Computed values

an O vacancy in amorphous InGaZnO4 of low density (4.75 g/cm³), mean over O sites bonded to 1 In + 2 Ga by r2SCAN (remark: a learned potential made the glass; not checked against measurements) → energy relative to the mean O site, charge state +2 0.13 eV